Al2Si5C5N2 in R3m was studied in r2SCAN meta-GGA, where its net magnetic moment equals 0.00 μB per atom. AsP in Fm-3m was studied in r2SCAN meta-GGA, where its spin polarisation of the current, negative for the minority spin equals 0.00 %, its lowest plasma frequency of any direction equals 9.74 eV, its highest plasma frequency of any direction equals 9.74 eV, its resistivity times mean free path equals 7.6 10⁻¹⁶ Ω m², its resistivity times mean free path, along the best axis equals 7.6 10⁻¹⁶ Ω m² and its resistivity times mean free path, along the worst axis equals 7.6 10⁻¹⁶ Ω m². Within r2SCAN+rVV10, the (001) surface of AlPS4 in P-42c is found to have a surface energy of 0.14 J/m². RbLi2I2Br in Imm2 was studied in r2SCAN+rVV10, where its density equals 3.44 g/cm³ and its cohesive energy equals 2.99 eV/atom.